DFT results

## rock-salt MoC
OFR2 results
formation enthalpy: 0.05 eV per atom
lab value: MoC (phase not stated): formation enthalpy = -28.5 kJ/mol (298.15 K)

## Cu5Fe (space group Cmmm)
LDA results
remark: doubtful: it includes the strain energy of another functional's geometry
formation enthalpy: 0.17 eV per atom

## Cd$_{5}$OSe$_{4}$ (space group I$\bar{4}$m2)
r²SCAN results
formation enthalpy: -0.79 eV per atom

## Sc$_{3}$VO$_{6}$ (space group R3)
r²SCAN results
formation enthalpy: -3.52 eV per atom

## Y$_{2}$PtAuGa$_{4}$Al$_{8}$ (space group I4/mmm)
GGA-PBEsol results
formation enthalpy: -0.54 eV per atom

## MgHf$_{3}$C (space group Pm$\bar{3}$m)
GGA-PBEsol results
formation enthalpy: -0.33 eV per atom

## HfPtTe$_{4}$ (space group C2/m)
r2SCAN+D3(BJ) results
formation enthalpy: -0.58 eV per atom

## BaLaS$_{2}$F (space group P4/nmm)
HSE06 results
formation enthalpy: -2.83 eV per atom

## BaZrS$_{4}$ (space group C2/c)
HSE06 results
formation enthalpy: -1.56 eV per atom

## KVSe2 (space group P63/mmc)
GGA-PBEsol results
formation enthalpy: -0.86 eV per atom

## HfVO4 (space group P4/nmm)
LAK results
remark: doubtful: it includes the strain energy of another functional's geometry
formation enthalpy: -3.09 eV per atom

## LuFeNO (space group P4/mmm)
OFR2 results
formation enthalpy: -1.55 eV per atom